## bare Rh(111) surface, ordered monolayer of the phosphonic acid C18H39O3P (R-PO(OH)2 → RPO3H* + ½ H2, R = octadecyl), 1-molecule cell, 4.02 molecules/nm²
rev-vdW-DF2 results
remark: this kind of calculation missed its lab check
film thickness from the topmost atom of the uncoated substrate to the topmost atom of the monolayer, ignoring hydrogen: 19.2 Å

## Ga_1 on monolayer WS₂
r2SCAN+rVV10 results
remark: this method missed its lab check on barriers
adatom migration barrier for hopping in the most favorable direction: 0.117 eV

## cubic gallium(III) arsenide, (Si(As)–Si(As)) defect complex, charge -1, spin 1/2, about C2v symmetry, nucleus: As with 4 Ga at 2.45 to 2.49 Å, 4.01 Å from the atom with the most spin, mean of 2 alike
DD-PBE0 on HSE06 geometries results
remark: probably depends on the cell's size; the isotropic part lacks core polarization
A_iso(⁷⁵As): 13.8 MHz
b(⁷⁵As) (anisotropic hf term, A∥ = a + 2b): 17.4 MHz

## surface-fluorinated (1̄11)-oriented monoclinic HfO₂ (fluorine areal density 18.3 nm⁻²), surface Hf atom (bonded to 4 F and 4 O; 2.2 Å below the adsorbate-free surface's top heavy atom) beside intact adsorbed HNMe2, areal coverage of 0.76 per square nanometer
HSE06 ΔSCF on r2SCAN+rVV10 geometries results
remark: its lab check passed, but had no case like this; the surface is metastable, as it has a lower form; its calibration, in a metal, may not carry over; a bond of the surface opens; less sure for a transition metal in a compound
Hf 4f7/2 BE (vs. E_vac of the adsorbate-free surface, one-point calibration to experiment): 24.89 eV

## layer of SiO₂ on top of Si₃N₄, N atom (bonded to 1 H at 1.01 Å, 1 P at 1.70 Å and 1 Si at 1.73 Å; bonded to the added P; 0.5 Å into the amorphous Si3N4 from the interface) at a Si dangling bond (backed by three N) with P in place of the Si (charge 0; 2.1 Å into the amorphous Si3N4 from the interface) in a stack
HSE06 ΔSCF results
remark: atoms' shifts narrowly missed their lab check; one small model of the interface
N 1s core-level shift relative to the same atom in the defect-free structure: 0.23 eV

## In-Ga-Zn oxide (amorphous, 1:1:2 metal atomic ratio), O atom (neighbours Zn at 1.90 Å (which has 4 O), Zn at 2.02 Å (4 O), In at 2.11 Å (6 O), In at 2.20 Å (6 O)), pristine, quenched model 7, 1 eV broadening, energies calibrated against the measured ZnO peak
r2SCAN with a full core hole results
remark: such values missed their lab check; a learned potential made the glass
onset energy of the oxygen K-edge NEXAFS spectrum at the 0.25 Mb level: 532.14 eV
E_centroid (O K-edge XAS, 528–548 eV): 538.52 eV
O K-edge XAS peak position (1st of 2 peaks): 533.7 eV
O K-edge XAS peak position (peak 2 of 2): 538.2 eV

## the aqueous half-reaction [GeF2(OH)4]²⁻ + 2 H⁺ + 2 e⁻ ⇌ [GeOF2]²⁻ + 3 H2O
DLPNO-CCSD(T)/CBS//B3LYP-D4 plus ωB97M-V/SMD solvation with no outer waters results
remark: the same calculation in ωB97M-V/SMD missed its lab check; the method's mean absolute error on like measurements is 0.29 V
standard reduction potential vs. SHE: -0.25 V

## In-Ga-Zn oxide (amorphous, 5:1:6 metal atomic ratio), O atom (bonded to 2 In and 2 Zn; 2.70 Å from the defect) at an O vacancy with one H 2.7 Å away (charge -1; as H on metal; the missing O was bonded to 1 In, 1 Ga and 1 Zn; the metals nearest to the vacant site are Ga at 1.6 Å, Zn at 1.7 Å, In at 2.3 Å, Zn at 3.2 Å and Zn at 3.7 Å)
r2SCAN meta-GGA results
remark: not checked against measurements; a learned potential made the glass; it may ionize in a larger cell; metals trap two of the electrons, and in HSE06 such forms are almost never as stable as charge +1; without the cell's charged background, about 0.2 eV higher per unit of positive charge; with the core hole its sign may differ
initial-state O 1s core-level binding energy shift relative to the O average in the defect-free film: -0.42 eV
initial-state ΔBE(O 1s) vs. the same atom without the defect: -0.16 eV